DFT results

Task: estimate the DFT-r2SCAN result for CaCdBe(SO₄)F₄ (Amm2).
Answer: total magnetic moment per atom 0.0 μB/atom

Task: estimate the DFT-r2SCAN result for a (102) slab of SrAgGa₆ (P4/mmm).
Answer: workfunction 4.2 eV

Task: estimate the DFT-r2SCAN result for a (001) slab of Mg₃ZnO₄ (I4/mmm).
Answer: surface formation energy 1.0 J m⁻²

Q: What does DFT-PBEsol give for KSc₂₁B₂₄Sb₆O₂N₄ (P6̄2m)?
A: The total magnetic moment per atom is 0.0 μB/atom.

Q: What does DFT-r2SCAN give for BaAcSiO₃N (Pnma)?
A: The shear elastic modulus is 50 GPa and the E is 130 GPa.

Q: What does r²SCAN+rVV10 give for Pb₁₅TiO₁₇ (Pmm2)?
A: The E_f is -1.5 eV/atom.

Task: estimate the DFT-r2SCAN result for Ca₂MgRe₃ (P6₃/mmc).
Answer: bulk modulus 126 GPa

Q: What does DFT-r2SCAN give for Li₄Ba₆Sr₆Ag₂Sc₆Hf₃O₂₄Te₆ (F222)?
A: The mass per unit volume is 5.97 g/cm³, the energy relative to competing phases is 39 meV atom⁻¹ and the E_coh is 5.79 eV/atom.

Task: estimate the DFT-r2SCAN result for NdAlO₃ (I4/mcm) (remark: 4f moments left out).
Answer: total magnetic moment per atom 0.0 μB/atom

Q: What does r²SCAN+rVV10 give for Hf2SeS3 (P-3m1)?
A: The volume per atom is 23 Å³/atom.

Q: What does DFT-r2SCAN give for the (001) surface of Co4Sc3Cr2V3O16 (P2) (remark: may be polar)?
A: The surface formation energy is 1.3 J m⁻².

Task: estimate the DFT-r2SCAN result for ZnTa₂O₆ (P3̄).
Answer: shear elastic modulus 57 GPa and E 151 GPa

Q: What does r²SCAN+rVV10 give for La₅Sb₂Te₂ (I4/mmm)?
A: The volume per atom is 34 Å³/atom.

Task: estimate the DFT-r2SCAN result for InGa₂P₃ (Cc).
Answer: volume per atom 22 Å³/atom

Q: What does DFT-r2SCAN give for a (101̄) slab of LuSiO₂N (C2/c)?
A: The E_vac − E_VBM is 6.6 eV.

Task: estimate the DFT-r2SCAN result for Bi2ZrO4Se (P4/mmm).
Answer: E_f -2.0 eV/atom